Computed values

HSE06 gives rhombohedral ordered Mg0.8Zn0.2Se [R3m] a theoretical band-gap energy of 3.02 eV.